Computed values

Within r2SCAN+U, LiCrO2 (P-3m1, no. 164) is found to have a formation energy per atom of -2.3 eV per atom. Within r2SCAN+U, Ni3(AsO4)2 (R-3m, no. 166) is found to have an average potential for lithium uptake down to 1.5 V of 2.70 V, a lithium storage capacity with a lower cutoff voltage of 1.5 V of 354 mAh/g, a volume expansion on discharge to 1.5 V vs. Li metal of 45 % and a proportion of total capacity available from complete Ni reduction of 100 %. WOSe (Pbca) was studied in r2SCAN+rVV10, where its mass density equals 9.63 g/cm³, its ΔE vs. competing phases equals 85 meV per atom and its E_coh equals 5.95 eV per atom. NaLi3Sr2S4 (P4/nmm, no. 129) was studied in r2SCAN+rVV10, where its mass density equals 2.77 g/cm³, its ΔE vs. competing phases equals 24 meV per atom and its E_coh equals 4.07 eV per atom. the (21-30) NiAs-type MgTe surface (P6_3/mmc, no. 194) was studied in r2SCAN+rVV10, where its surface formation energy equals 0.6 J/m^2. the (111) Pt2MoO7 surface (P-1, no. 2) was studied in r2SCAN, where its surface formation energy equals 1.2 J/m^2. Within r2SCAN, Hf6Ge (P21/c) is found to have a mass density of 12.84 g/cm³, a ΔE vs. competing phases of 62 meV per atom, an E_coh of 6.25 eV per atom and a total density of states (TDOS) at EF of 0.66 per eV per atom. Within r2SCAN, Mn2HgGa (P4/mmm, no. 123) is found to have a cell volume per atom of 16 Å³/atom. Within r2SCAN+rVV10, InZr3F13 (P-3m1) is found to have a G-modulus of 24 GPa and a Young modulus of 61 GPa. Within r2SCAN+U, Lu2NiO5 (C2/m, no. 12) is found to have a formation energy per atom of -2.7 eV per atom. Within r2SCAN+rVV10, GeV2Se5 (P2_1/m, no. 11) is found to have a cell volume per atom of 22 Å³/atom. Ir2AsO5 (Immm, no. 71) was studied in r2SCAN+rVV10, where its computed bandgap energy equals 0.0 eV. Within HSE06, LaO2 (Cmcm) is found to have a computed smallest valence-to-conduction band separation at the same k-point of 1.16 eV. Within r2SCAN, Zn2GeO3 (P21/c) is found to have a net spin moment of 0.0 μ_B/atom. Ca3FeO5 (P6_3/mmc, no. 194) was studied in r2SCAN, where its G-modulus equals 68 GPa and its Young modulus equals 173 GPa. Within G₀W₀@r2SCAN (with r2SCAN's spin-orbit coupling added), PbF2 (I41/amd) is found to have a computed lowest direct G₀W₀ quasiparticle gap including SOC of 6.29 eV and a computed G₀W₀+SOC gap difference Eg(direct) − Eg(fundamental) of 0.03 eV. Fe3MoO6 (P-1, no. 2) was studied in r2SCAN+U, where its largest local moment equals 3.89 μB, its magnetization equals 0.22 T and its E(lowest non-FM order) − E(FM) equals -252 meV per magnetic atom. CaY2HfSe6 (C2/m, no. 12) was studied in r2SCAN, where its cell volume per atom equals 28 Å³/atom. Experiment gives CuC (face-centered tetragonal, CaC2-like) a density of 4.62 g/cm³ (pycnometry). Within r2SCAN+rVV10, CuC (Cmce) is found to have a mass density of 4.77 g/cm³, a ΔE vs. competing phases of 822 meV per atom, an E_coh of 5.10 eV per atom and a total density of states (TDOS) at EF of 0.02 per eV per atom. Ag2BiXeF11 (C2/c) was studied in r2SCAN+rVV10, where its G-modulus equals 13 GPa and its Young modulus equals 34 GPa. Within r2SCAN, Mn4SiB (P3m1) is found to have a net spin moment of 0.6 μ_B/atom. Cr5AlC4 (P63/mmc) was studied in PBEsol, where its incompressibility equals 188 GPa. Y12FeCo4Pb (Immm, no. 71) was studied in r2SCAN, where its mass density equals 5.74 g/cm³, its ΔE vs. competing phases equals 27 meV per atom, its E_coh equals 4.37 eV per atom and its total density of states (TDOS) at EF equals 0.50 per eV per atom. Within r2SCAN+U, BeMn2F6 (C2/c, no. 15) is found to have a cell volume per atom of 11 Å³/atom.